hcp Re in P63/mmc, +3% biaxial strain in the (10-10) plane, other dimensions held
functional: PET-MAD-S 1.6 (machine-learned potential)
remark: without LO-TO splitting
highest zone-center phonon: 121 cm-1

AlBP2 in R3m, No. 160, +1.6% [0001] uniaxial strain, lateral dimensions fixed
functional: PET-MAD-S 1.6 (machine-learned potential)
remark: without LO-TO splitting
highest zone-center phonon: 690 cm-1